First-principles data

Task: estimate the HSE06 without spin-orbit coupling, at 300 K result for Ca₂BiI (R-3m) (carriers: holes).
Answer: density-of-states mass of the holes in HSE06 without spin-orbit coupling 1.50 mₑ